Simulation summary

PBE predicts that MgCd₂In₂SiO₈ (Cm) has a crystallographic density Dx of 5.739 g/cc, a ⟨dNN⟩ of 1.977 Å, a unit-cell edge length a of 17.58 Å, a b-axis length of 3.338 Å, a c-axis length of 6.314 Å and an angle β between the conventional lattice vectors a and c of 97.42 °. PBE gives Zn₂Ge₂As₃P (C2) a crystallographic density Dx of 4.869 g/cc, a ⟨dNN⟩ of 2.415 Å, a unit-cell edge length a of 12.55 Å, a b-axis length of 5.696 Å, a c-axis length of 5.672 Å and an angle β between the conventional lattice vectors a and c of 116.6 °.